Simulation summary

Dy-doped tetragonal (P42/nmc) Hf₀.₅Zr₀.₅O₂ with Dy on 18.8% of cation sites and compensating vacancies on 4.69% of O sites, stress-free, one quasi-random Hf13Zr13Dy6O61 cell; r²SCAN+rVV10 (remark: the tetragonal cell is distorted, and is tetragonal only on average; nearer to cubic than to tetragonal); effective coordination number of Dy 7.3; mean bond length of Dy 2.333 Å; effective coordination number of Hf 6.8; mean bond length of Hf 2.136 Å; effective coordination number of Zr 6.8; mean bond length of Zr 2.156 Å